Calculated properties

| Compound | System | Theory | Remark | Result |
|---|---|---|---|---|
| amorphous InGaZnO4 of low density (5.24 g/cm³) | O atom (bonded to 1 In, 1 Ga and 2 Zn; 2.53 Å from the defect) at an O vacancy holding one H (charge +1; as H on metal; the missing O was bonded to 2 Ga and 1 Zn; nearest metals Ga at 1.8 Å, Zn at 2.0 Å, Ga at 2.7 Å, Zn at 3.1 Å and Zn at 3.6 Å) | DFT (r2SCAN) | such values missed their lab check; a learned potential made the glass; the sign means little, as η is near 1 | C_Q(¹⁷O) 1.03 MHz; electric field gradient asymmetry parameter 0.98 |
| amorphous Ga2O3 (a-Ga2O3) | O atom (bonded to 3 Ga; 2.71 Å from the defect) at interstitial H (charge -1; as H on metal; nearest metals Ga at 1.5 Å, Ga at 2.3 Å, Ga at 3.0 Å, Ga at 3.4 Å and Ga at 3.5 Å) | HSE06 on r2SCAN geometries | such values missed their lab check; a learned potential made the glass; usually not the lowest form at this charge; includes a lasting rearrangement of the glass; the sign means little, as η is near 1 | C_Q(¹⁷O) -4.77 MHz |